Calculated properties

| crystal | case | functional | remark | initial-state O 1s core-level binding energy shift relative to the O average in the defect-free film [eV] | defect-induced initial-state shift in the O 1s binding energy of the same atom [eV] |
|---|---|---|---|---|---|
| a-In–Ga–Zn–O with cation ratio In:Ga:Zn = 3:2:1 | O atom (bonded to 3 In and 1 Ga; 2.96 Å from the defect) at interstitial H (charge -1; as a hydroxyl; nearest metals Ga at 2.6 Å, In at 2.7 Å, In at 2.8 Å, In at 3.0 Å and In at 3.4 Å) | r2SCAN meta-GGA | not checked against measurements; a learned potential made the glass; it may ionize in a larger cell; metals trap two of the electrons, and in HSE06 such forms are almost never as stable as charge +1; without the cell's charged background, about 0.2 eV higher per unit of positive charge; with the core hole its sign may differ | 0.08 | 0.04 |
| amorphous Ga-Zn oxide (Ga:Zn = 5:1) | O atom (bonded to 2 Ga and 1 Zn; 2.98 Å from the defect) at interstitial H (charge +1; as a hydroxyl; nearest metals Ga at 2.4 Å, Zn at 2.5 Å, Ga at 3.0 Å, Ga at 3.1 Å and Ga at 3.2 Å) | r2SCAN meta-GGA | not checked against measurements; a learned potential made the glass; without the cell's charged background, about 0.2 eV higher per unit of positive charge; with the core hole its sign may differ | 0.35 | 0.48 |
| a-In–Ga–Zn–O with cation ratio In:Ga:Zn = 2:3:1 | O atom (bonded to 2 In and 1 Ga; 3.27 Å from the defect) at an O vacancy holding one H (charge -1; as H on metal; the missing O was bonded to 1 In, 2 Ga and 1 Zn; nearest metals In at 1.6 Å, Ga at 2.0 Å, Ga at 2.1 Å, Zn at 2.7 Å and Ga at 3.5 Å) | r2SCAN meta-GGA | not checked against measurements; a learned potential made the glass; it may ionize in a larger cell; metals trap two of the electrons, and in HSE06 such forms are almost never as stable as charge +1; without the cell's charged background, about 0.2 eV higher per unit of positive charge; with the core hole its sign may differ | -0.42 | -0.38 |
| a-In–Ga–Zn–O with cation ratio In:Ga:Zn = 3:1:1 | O atom (bonded to 3 In; 1.60 Å from the defect) at interstitial H (charge -1; as a hydroxyl; nearest metals Zn at 2.3 Å, In at 2.4 Å, In at 2.5 Å, In at 3.0 Å and In at 3.2 Å) | r2SCAN meta-GGA | not checked against measurements; a learned potential made the glass; it may ionize in a larger cell; metals trap two of the electrons, and in HSE06 such forms are almost never as stable as charge +1; without the cell's charged background, about 0.2 eV higher per unit of positive charge; with the core hole its sign may differ | -0.16 | 0.01 |